In substituting for Sb in Ca2Pd6Sb3 (P31m) (1 in 9) was studied in hybrid DFT (HSE06), where its substitution energy E_sub equals 0.9 eV. The point defect Bi_Pb in cubic lead mercury telluride (PbHg₃Te₄) (P-43m, No. 215) (1 in 4) was studied in AM05 (remark: doubtful: it includes the strain energy of another functional's geometry), where its substitution energy E_sub equals 0.4 eV. Within DFT-PBEsol, the point defect Ta_Ti in orthorhombic zirconium titanium nitride (ZrTi₂N₄) (Cmcm, No. 63) (1 in 12) is found to have a substitution energy E_sub of -0.1 eV. The point defect Mo_Cr in cubic scandium chromium hydride (Sc₂CrH₆) (Fm-3m, No. 225) (1 in 4) was studied in PET-OMat-S (machine-learned potential), where its substitution energy E_sub equals 0.5 eV. Within DFT (r2SCAN), Co substituting for Sn in Cu2HgSnTe4 (I-42m) (1 in 4) is found to have a substitution energy E_sub of 0.8 eV. Within SevenNet-l3i5+D3(BJ) (machine-learned potential), K substituting for Ti in TiO2-II (Pbcn) (1 in 8) is found to have a substitution energy E_sub of 10.6 eV. The point defect Bi_S (site 2 of 2) in trigonal TaHf₂S₄Se₂ (P-3m1, No. 164) (1 in 16) was studied in vdW-DF-C09 (remark: doubtful: it includes the strain energy of another functional's geometry), where its substitution energy E_sub equals 3.6 eV. Cl substituting for O in ZrTi2PdO (I4/mcm) (1 in 6) was studied in MACE-MPA-0 (machine-learned potential), where its substitution energy E_sub equals 5.3 eV. Within DFT-PBEsol, P substituting for C in KCN6O2 (P-1) (1 in 4) is found to have a substitution energy E_sub of 1.6 eV. Vanadium substituting for Zr in 1T-zirconium ditelluride (1 in 9) was studied in rev-vdW-DF2, where its substitution energy E_sub equals 2.1 eV. Within hybrid DFT (HSE06), the point defect Zr_La in hexagonal lanthanum nickel copper germanide (La₂NiCuGe₂) (P-6m2, No. 187) (1 in 8) is found to have a substitution energy E_sub of 0.8 eV. Within DFT (r2SCAN), the point defect Li_Zn in B2 ZnY (1 in 16) is found to have a substitution energy E_sub of 0.8 eV. The point defect Pd_Ir (6-fold site) in monoclinic iridium nickel silicide (Ir₃Ni₅Si₈) (Cm, No. 8) (1 in 6) was studied in hybrid DFT (HSE06), where its substitution energy E_sub equals 0.8 eV. Sr substituting for Ba in BaO (P42/mnm) (1 in 16) was studied in hybrid DFT (HSE06) (remark: doubtful: it includes the strain energy of another functional's geometry), where its substitution energy E_sub equals -0.2 eV. Within hybrid DFT (HSE06), the point defect Ga_Al (site 2 of 2) in orthorhombic vanadium aluminum germanide (V₁₂Al₃Ge) (Pmmm, No. 47) (1 in 6) (remark: doubtful: the cell isn't fully relaxed) is found to have a substitution energy E_sub of -0.2 eV. Within DFT (r2SCAN), Ta substituting for Sc (8-fold site) in Sc4AgZnGa2 (R-3m) (1 in 16) is found to have a substitution energy E_sub of 1.7 eV. Within PET-MAD-S 1.6 (machine-learned potential), the point defect In_Si in tetragonal yttrium copper silicide (YCuSi) (P4/nmm, No. 129) (1 in 8) is found to have a substitution energy E_sub of 0.9 eV. Within DFT-PBEsol, the point defect Sn_Si in monoclinic barium gold silicide (BaAu₃Si) (P2₁/m, No. 11) (1 in 6) is found to have a substitution energy E_sub of 0.3 eV. Within BEEF-vdW, the point defect Zn_Mg (site 1 of 2) in trigonal magnesium scandium oxide (Mg₃Sc₉O₂) (P-3m1, No. 164) (1 in 6) (remark: doubtful: it includes the strain energy of another functional's geometry) is found to have a substitution energy E_sub of -0.6 eV. The point defect Sc_Nb (next to 3 In, 12 Mn and 1 Nb) in trigonal Nb-Mn-Fe-In compound Nb₃Mn₇FeIn (P3m1, No. 156) (1 in 9) was studied in r²SCAN+SOC, where its substitution energy E_sub equals 0.0 eV. Within r²SCAN+D3(BJ), the point defect Ba_K in orthorhombic potassium tritelluride (Pnma, No. 62) (1 in 16) is found to have a substitution energy E_sub of -1.5 eV. Within DFT-PBEsol, the point defect Si_Al (next to 4 As) in orthorhombic Al₃As₂Sb (Pmn2₁, No. 31) (1 in 12) (remark: doubtful) is found to have a substitution energy E_sub of 1.6 eV. Within r²SCAN+D3(BJ), Ta substituting for V in 1T-VS2 (P-3m1) (1 in 9) is found to have a substitution energy E_sub of -0.8 eV. Within r²SCAN+rVV10, the point defect As_Se in tetragonal zinc gallium selenide (P-42m, No. 111) (1 in 16) is found to have a substitution energy E_sub of 1.7 eV. The point defect Sn_Ge (site 2 of 3) in triclinic Ca₅Ge₃O₁₁ (P-1, No. 2) (1 in 6) was studied in DFT-PBEsol, where its substitution energy E_sub equals 1.4 eV. The point defect Zr_Ta (site 1 of 2) in rhombohedral titanium tantalum carbide (TiTaC) (R3m, No. 160) (1 in 8) was studied in hybrid DFT (HSE06), where its substitution energy E_sub equals 0.0 eV. Within r²SCAN+D3(BJ)-ATM+SOC, the point defect Sr_La (next to 3 As and 3 Se) in rhombohedral La₈As₄PSe₃ (R-3m, No. 166) (1 in 16) (remark: doubtful: it includes the strain energy of another functional's geometry) is found to have a substitution energy E_sub of 0.3 eV. Within DFT-PBEsol, As substituting for Ge in Y4SiGeS2 (I-4m2) (1 in 4) is found to have a substitution energy E_sub of -1.6 eV. Within DFT (r2SCAN), the point defect Te_As (site 1 of 2) in orthorhombic ordered LaAs₀.₈Sb₀.₂ (Immm, No. 71) (1 in 12) is found to have a substitution energy E_sub of -0.7 eV. Within SevenNet-0 (machine-learned potential), the point defect Ir_Pt in orthorhombic Y-Pt-Ag compound Y₅Pt₂Ag (Fmmm, No. 69) (1 in 8) (remark: doubtful: it relaxed to a cell whose proportions differ from the given one's by over 8%) is found to have a substitution energy E_sub of 0.5 eV. The point defect Cd_In (site 1 of 3) in cubic Au-In-Bi compound Au₄In₇Bi (P-43m, No. 215) (1 in 14) was studied in DFT-PBEsol, where its substitution energy E_sub equals 0.1 eV. Within rVV10, the point defect Re_Mo in tetragonal Mo-Pt-Cu compound MoPt₂Cu (P4/mmm, No. 123) (1 in 8) (remark: doubtful: it includes the strain energy of another functional's geometry) is found to have a substitution energy E_sub of 0.4 eV.